| Crystal | Case | Method | Remark | k$_{ion}$ (Maxwellian electrons, k$_{BT}$ = 2 eV) [m³/s] | k$_{ion}$ (Maxwellian electrons, k$_{BT}$ = 3 eV) [m³/s] | k$_{ion}$ (Maxwellian electrons, k$_{BT}$ = 5 eV) [m³/s] | k$_{ion}$ (Maxwellian electrons, k$_{BT}$ = 10 eV) [m³/s] |
|---|---|---|---|---|---|---|---|
| gaseous SiCl3(iPr-amd) | name: trichloro(N,N'-diisopropylacetamidinato)silane | binary-encounter-Bethe (BEB) theory on G0W0 levels//ωB97X-D3(BJ) | not checked against measurements | 8.4e-16 | 7.3e-15 | 5.1e-14 | 2.7e-13 |